First-principles data

amorphous In-Ga-Zn oxide (In:Ga:Zn = 2:3:1), O atom (neighbours Ga at 1.80 Å (which has 4 O), Ga at 1.92 Å (4 O), In at 2.21 Å (6 O); 3.4 Å from the defect) at an O vacancy holding one H (charge +1; as H on metal; the missing O was bonded to 1 In and 2 Ga; nearest metals Ga at 1.6 Å, In at 2.5 Å, Ga at 2.8 Å, Ga at 2.8 Å and In at 3.2 Å) by r2SCAN (remark: such values missed their lab check; a learned potential made the glass; includes a lasting rearrangement of the glass; the sign means little, as η is near 1) → ¹⁷O C_Q 5.87 MHz, EFG tensor asymmetry 0.98